Computed values

gas-phase reaction [In(NH2)3]2 → 2 In(NH2)3 | a collision-limit estimate on CCSD(T)//PBE0-D3(BJ) (remark: not checked against measurements) | log10 of an upper bound on the high-pressure rate constant in s⁻¹ (200 °C) -2.9 | log10 of an upper bound on the high-pressure rate constant in s⁻¹ (300 °C) 1.0 | log10 of an upper bound on the high-pressure rate constant in s⁻¹ (400 °C) 3.7
the reaction CH3CH2CH3* → CH3CH2CH2* + H* on Ir(111) | optB88-vdW//rev-vdW-DF2 (remark: the same calculation in rev-vdW-DF2 missed its lab check) | activation barrier from the adsorbed reactant 0.70 eV | energy of the transition state relative to the gas-phase reactant 0.21 eV
silicon oxycarbide (amorphous, 9 at% C, 0 at% H, model formula Si<sub>42</sub>C<sub>10</sub>O<sub>64</sub>), reaction Si-O + HF → Si-F + H-O of one molecule with one Si-O bond, attack on Si bonded to 3 O and 1 C, cleaving one 1.7 Å bond to O that bridges 2 Si at 125°, site chosen for low TS energy | transition-state theory on r²SCAN+rVV10 (remark: not checked against measurements; the glass is a bond-switching model; may be several orders of magnitude too high; no tunnelling or back reaction) | log10 of the rate constant in s⁻¹ (once the molecule is beside the bond, 25 °C) 6.6 | log10 of the rate per bond in s⁻¹ (in equilibrium with the gas at 1 bar, 25 °C) 6.3
surface reaction MoONCl(ads) → MoOCl(ads) + N(ads) on the Mo/N termination of β-Mo<sub>2</sub>N(001) | RPBE//rev-vdW-DF2 | activation barrier from the adsorbed reactant 1.26 eV
aqueous half-reaction [Ir(OH)4(H2O)2] + H⁺ + e⁻ ⇌ [Ir(OH)3(H2O)3] | ωB97M-V/SMD//B3LYP-D4 with no outer waters (remark: this method missed its lab check; the method's mean absolute error on like measurements is 0.49 V) | standard reduction potential vs SHE 0.77 V
a free-standing (110) film of 4 cation layers cut from monoclinic (P21/c) ZrO2, bare | r²SCAN+rVV10 (remark: not checked against measurements) | surface energy (mean of both faces) 1.63 J/m² | energy relative to the bulk monoclinic (P21/c) phase 982.8 meV per cation | magnitude of the difference between its faces' vacuum levels 0.00 eV
monoclinic (P21/c) ZrO2 with Sr on 3.12% of the cation sites and compensating vacancies on 1.56% of the O sites, clamped to the polar phase's (001) plane at -3% biaxial strain, in its own lowest orientation, one quasi-random Zr31SrO63 cell | r²SCAN+rVV10 (remark: not checked against measurements) | shortest edge of the pseudocubic cell 4.914 Å | middle edge of the pseudocubic cell 5.123 Å | longest edge of the pseudocubic cell 5.415 Å
free-standing wurtzite (P6_3mc) GaN(0001) slab with 3 cation layers, bare, faces named by its polarization as cut | PBEsol in Quantum ESPRESSO on r²SCAN+rVV10 geometries (remark: not checked against measurements; the film left that phase as it relaxed, and what it became depends on the search) | excess energy per surface area (mean of both faces, relative to the crystal) 1.800 J/m²
W<sub>5</sub>Si<sub>3</sub> (pentatungsten trisilicide) [I4/mcm, No. 140], chemical (antisite) disorder, direction-averaged, atomic motion neglected, long-range order 0.76, ordered limit 1, random limit 0 | r²SCAN + Kubo-Greenwood on PBEsol geometries (remark: not checked against measurements; spin-orbit coupling, which is left out, would probably raise it) | residual resistivity 152 μΩ cm
single Cu adatom on Zr-substituted Co(0001) (Zr in 1/4 of the top layer) | transition-state theory on r²SCAN+rVV10 with RPBE's prefactor (remark: not checked against measurements; the added element's arrangement is assumed) | rate per path of hopping in the easiest direction (25 °C) 1.1 s⁻¹ | rate per path of hopping in the easiest direction (100 °C) 360 s⁻¹ | rate per path of hopping in the easiest direction (250 °C) 270000 s⁻¹ | rate per path of hopping in the easiest direction (400 °C) 1.1e+07 s⁻¹
surface reaction CH<sub>3</sub>CH<sub>2</sub>OH(ads) + Br(ads) → CH<sub>3</sub>CH<sub>2</sub>O(ads) + HBr(ads) on W(110) | harmonic transition-state theory on rev-vdW-DF2 (remark: this method missed its lab check on barriers) | log10 of the forward rate constant in s⁻¹ (200 °C, per site at unit coverages) 0.7 | log10 of the forward rate constant in s⁻¹ (300 °C, per site at unit coverages) 2.9 | log10 of the forward rate constant in s⁻¹ (400 °C, per site at unit coverages) 4.4 | log10 of the backward rate constant in s⁻¹ (300 °C, per site at unit coverages) 10.1
amorphous HfO2 with 6.7 OH per nm², reaction [C4H9S]* + Hf(MeCp)2Me2 → Me* + [C4H9S]Hf(MeCp)2Me (Hf(MeCp)2Me2 = dimethylbis(methylcyclopentadienyl)hafnium) at a full inhibitor layer of butanethiol (bound by BuSH + OH* → C4H9S* + H2O; 3.3 per nm²), 1.19 nm² cell | rev-vdW-DF2//r²SCAN+rVV10 (remark: not checked against measurements; an unconfirmed saddle; one patch of a glass that a learned potential made) | transition-state energy (relative to the separated reactants) 0.77 eV | activation barrier (from the adsorbed state) 1.50 eV
B31 nickel monosilicide, O interstitial migration, path: the lowest for long-range travel along one line | RPBE (remark: a rival form or path lies close; not checked against measurements) | migration volume (positive if pressure raises the barrier) -1.7 Å³ | slope of the migration barrier with tensile biaxial strain in the (001) plane -58 meV/% | slope of the migration barrier with tensile strain under uniaxial stress along [100] -38 meV/%
non-crystalline Al<sub>2</sub>O<sub>3</sub> with 7.2 surface OH groups per square nanometer, reaction [C2H3O2]* + MoOCl4 → Cl* + [C2H3O2]MoOCl3* at a full inhibitor layer of acetic acid (bound by AcOH + OH* → C2H3O2* + H2O; 5.4 per nm²), lateral cell area 1.11 nm², under 10 Pa of gas | transition-state theory on r²SCAN+rVV10 (remark: not checked against measurements; an unconfirmed saddle; one patch of a glass that a learned potential made; other bonds change too; the product can fall back, so it assumes a further step that takes 1 s; the reference layer relaxed to a lower form; the slab has a lower form; with estimated vibrations) | log10 of the net rate per site in s⁻¹, ignoring competing reactions (250 °C) -17.3 | log10 of the net rate per site in s⁻¹, ignoring competing reactions (400 °C) -16.5 | log10 of the net rate per site in s⁻¹, ignoring competing reactions (550 °C) -15.9
4H-silicon carbide [P6<sub>3</sub>mc, No. 186], Si-site Ag (AgSi), Si(h) site, total magnetization 2 μ_B (q = +1) and 3 μ_B (q = 0) | DFT (r2SCAN) | mass-weighted displacement ΔQ between the charge states (+1/0) 0.46 amu^½ Å | largest displacement of an atom between the charge states (+1/0) 0.03 Å
B20 CoSi [P213], Be on Co's site | RPBE (remark: not checked against measurements) | relaxation volume 0.6 Å³ | slope of the formation energy with tensile biaxial strain in the (001) plane -9 meV/% | slope of the formation energy with tensile strain under uniaxial stress along [100] -3 meV/%